amorphous In-Ga oxide (In:Ga = 3:1), O atom (bonded to 3 In; 2.56 Å from the defect) at interstitial H (charge +1; as a hydroxyl; nearest metals In at 2.7 Å, In at 2.7 Å, In at 2.8 Å, In at 2.9 Å and In at 3.0 Å) | r2SCAN (remark: such values missed their lab check; a learned potential made the glass; includes a lasting rearrangement of the glass) | ¹⁷O quadrupole coupling constant (C_Q) 4.17 MHz | electric field gradient asymmetry parameter 0.20
Ru [No. 194], ordered alloy with Rh substituting for 1 of 16 Ru atoms, electrically neutral P$\bar{6}$m2 cell of Ru$_{15}$Rh, tensile test along [0001], fully relaxed apart from the imposed strain | r2SCAN | volume change at 10.9% tensile strain 6.7 % | volume change at 12.5% tensile strain 7.6 % | volume change at 15% tensile strain 8.9 %
hydroxylated α-cristobalite SiO$_2$(101) with 4.9 single silanols per nm², reaction O-VCl3* + NH3 → O-VCl2(NH2)* + HCl (co-reactant's ligand exchange; following O-H* + VCl4 → O-VCl3* + HCl; the grafted V is bonded to one O and one OH of the surface), surface cell area 1.63 nm² | HSE06-D3(BJ)//r²SCAN+rVV10 with a CCSD(T) cluster correction (remark: r2SCAN+rVV10 missed its lab check on barriers; a lower path may exist) | activation energy from the adsorbed state 1.87 eV | E$_{TS}$ relative to separated reactants 0.54 eV | E$_a$,rev (from adsorbed products) 0.27 eV | effective energy barrier including the desorption step (largest climb from any state to any later state) 1.87 eV
Si$_{0.5}$Ge$_{0.5}$(001)-(2×1) at the Si in-plane lattice parameter (ε = −2.0%), otherwise clean, reaction GaCl2* → GaCl* + Cl* (decomposition of an adsorbed fragment; the group's Cl moves to a surface Ge atom that is two bonds from its site, and its Ga atom bonds to a surface Si atom that is two bonds from its site) at the two atoms of one dimer (Si-GaCl2 and Si-Cl), surface cell area 2.36 nm² | r²SCAN+rVV10 (remark: this method missed its lab check on barriers; may be too high, as neighbouring dimers tilt alike at a saddle; one random arrangement of the alloy; other bonds change too; the saddle may be that of another motion; the surface rearranged as it relaxed) | energy barrier of the reverse step 0.80 eV